First-principles data

## CuAl7 [Fm-3m], neutral Cu-on-Al antisite (next to 10 Al and 2 Cu), 64-atom cell
DFT-r2SCAN results
density of electronic states g(E) within roughly 0.4 eV on either side of the Fermi level: 0.358 states/eV per atom